Computed values

| Formula | Method | Remark | BDE_298 [kJ mol⁻¹] |
|---|---|---|---|
| gas-phase reaction CdEt2 → CdEt + Et | r2SCAN-D4//PBE0-D3(BJ) | the same calculation in ωB97M-V missed its lab check | 199.2 |